Formula & Symmetry & System & experimental value & Theory & Remark & Result \\
\hline
β-BiFeO3 & - & at 2 GPa & BiFeO3 (perovskite): saturation moment per atom 0.01 μB (in a saturating field, 5 K, weak ferromagnetism of canted antiferromagnet, epitaxial film, SQUID magnetometry) & hybrid DFT (HSE06) & not the ground state & magnetization M 1.00 Bohr magnetons per atom \\
tetragonal SbGaO3 & P4mm, No. 99 & - & - & rev-vdW-DF2 & - & calculated energy gap 1.16 eV \\
tetragonal SiO2 & I4/m, No. 87 & - & SiO2 (quartz, P3121): refractive index 1.553 (at 589.3 nm, 293 K); SiO2 (α-quartz, P3121): exciton binding energy 0.6 eV (single crystal, approximate, absorption edge minus first exciton peak) & HSE06+BSE & - & binding energy of the lowest zero-momentum exciton 0.833 eV; n(589 nm) with excitonic effects 1.677 \\
monoclinic PbSi6CGe6 & Cm, No. 8 & - & - & DFT (r2SCAN) & - & density 4.794 g/cm^3; average distance from each atom to its closest neighbor 2.287 Å; length of lattice vector a 16.80 Å; unit-cell parameter b 3.849 Å; c 9.527 Å; β angle of the conventional unit cell 112.1 ° \\
orthorhombic PbMgSn2Te4 & Cmmm, No. 65 & - & - & WC & - & E_f -0.44 eV atom⁻¹ \\
rhombohedral ordered Sr0.5Ca0.5O & R-3m, No. 166 & (0001) biaxial strain, ε = +2% & - & DFT (PBEsol) & - & volume per atom 15.6 Å^3/atom \\
RbKS5 & Cm & - & - & DFT (PBEsol) & - & harmonic average of the effective mass of holes over crystal directions 1.541 m_0 \\
tetragonal CaCoNiGe2 & I-4m2, No. 119 & - & - & HSEsol & - & calculated energy gap 0.00 eV \\